{"compound": "bilayer of ZrSSe (S-Zr-Se from the bottom) on ZrSSe (Se-Zr-S from the bottom) in AcB AcB stacking", "system": "stacking order: bottom → top, anions: uppercase", "method": "HSE06-D3(BJ) on r2SCAN+rVV10 geometries", "remark": "not checked against measurements; sensitive to the layer spacing, which this method didn't relax", "energy relative to the AcB CbA stacking [meV per unit cell]": -31.49}